Computed values

According to HSE06+BSE, Ruddlesden-Popper barium orthostannate (+1% strain applied along the [110] axis) has a n_BSE(589 nm) of 2.139.